First-principles data

1. Si on Hf's site near the interface of amorphous HfO2 on amorphous In3GaZn2O8, 2.5 Å into the amorphous HfO2 from interface 1, at a site bonded to 8 O: r²SCAN (remark: one site in one model; a metastable level in HSE06; the glass itself may hold the carrier; not converged with the cell's size; the same calculation in HSE06 missed its lab check) (+1/0) charge transition level above the VBM of amorphous In3GaZn2O8 0.07 eV
2. Zn on Al's site near the interface of amorphous Al2O3 on amorphous In3GaZn2O8, 1.2 Å into the amorphous Al2O3 from interface 2, at a site bonded to 4 O: TASK (remark: one site in one model; one charge is only metastable; the same calculation in HSE06 missed its lab check) (0/-1) charge transition level above the VBM of amorphous In3GaZn2O8 -0.40 eV